Calculated properties

Crystal	Case	Method	Remark	Energy relative to the wurtzite phase [meV per formula unit]
hexagonal AlN (layered, basal planes fixed flat) with 18.8% Ca cation-site occupancy and a compensating N-site vacancy fraction of 6.25%	fully relaxed Al39Ca9N45 supercell, one special quasi-random structure	DFT-PBEsol	not checked against measurements	145.7
zinc blende GaN with Er on 25% of the cation sites	stress-free, one quasi-random Ga36Er12N48 cell	r²SCAN+rVV10	not checked against measurements	72.1
AlN with 8.33% cation-site Lu doping in the layered-hexagonal (h-BN-type) phase, layers held planar	fully relaxed Al44Lu4N48 supercell, one special quasi-random structure	DFT (LDA)	not checked against measurements	160.8
cubic (zinc blende) Al0.75Sc0.25N with 6.25 cation% substitutional Ca and compensating N vacancies (2.08% of N sites)	fully relaxed Al33Sc12Ca3N47 supercell, one special quasi-random structure	DFT-PBEsol	not checked against measurements	123.9
zinc blende Ga0.75Sc0.25N with La on 4.17% of the cation sites	stress-free, one quasi-random Ga34Sc12La2N48 cell	DFT (LDA)	not checked against measurements	60.2
rs-GaN with 8.33 cation% Zn and 8.33 cation% Hf	fully relaxed Ga40Zn4Hf4N48 supercell, one special quasi-random structure	HSE06 on r²SCAN+rVV10 geometries	the same calculation in r2SCAN+rVV10 missed its lab check	748.8
GaN in the flat-layer P6_3/mmc-type hexagonal structure (planarity imposed), with Zn on 25% and Nb on 12.5% of cation sites	fully relaxed Ga30Zn12Nb6N48 supercell, one special quasi-random structure	DFT-r2SCAN	not checked against measurements	284.8
rock salt GaN with Mg on 12.5% of the cation sites and Hf on 12.5% of the cation sites	stress-free, one quasi-random Ga36Mg6Hf6N48 cell	DFT-r2SCAN	the same calculation in r2SCAN+rVV10 missed its lab check	549.8
cubic (zinc blende) Al0.67Sc0.33N with 18.8 cation% substitutional Mg and compensating N vacancies (6.25% of N sites)	fully relaxed Al23Sc16Mg9N45 supercell, one special quasi-random structure	HSE06 on r²SCAN+rVV10 geometries	not checked against measurements	142.0
Mg+Hf co-substituted GaN in the zinc blende structure (cation site fractions: Mg 25%, Hf 25%)	fully relaxed Ga24Mg12Hf12N48 supercell, one special quasi-random structure	DFT-PBEsol	not checked against measurements	52.1
sphalerite-type GaN with In occupying 8.33% of the cation sublattice	fully relaxed Ga44In4N48 supercell, one special quasi-random structure	DFT (LDA)	not checked against measurements	10.8
Be/O co-doped AlN (4.17% Be on metal sites, 4.17% O on anion sites) constrained to the flat-layered hexagonal geometry	fully relaxed Al46Be2N46O2 supercell, one special quasi-random structure	DFT-PBEsol	not checked against measurements	189.6
cubic rocksalt (B1) AlN doped with zirconium on 18.8% of the cation sites, charge-balanced by vacancies on 6.25% of the cation sites	fully relaxed Al36Zr9N48 supercell, one special quasi-random structure	DFT (LDA)	the same calculation in r2SCAN+rVV10 missed its lab check	78.6
NaCl-type AlN with Sc substituting 27.1% of the cations	fully relaxed Al35Sc13N48 supercell, one special quasi-random structure	r²SCAN+rVV10	this method missed its lab check	143.0
AlN with 41.7% cation-site Sc doping in the layered-hexagonal (h-BN-type) phase, layers held planar	fully relaxed Al28Sc20N48 supercell, one special quasi-random structure	r²SCAN+rVV10	not checked against measurements	37.2
zinc blende ZnO with Mg on 16.7% of the cation sites	stress-free, one quasi-random Zn40Mg8O48 cell	r²SCAN+rVV10	not checked against measurements	22.3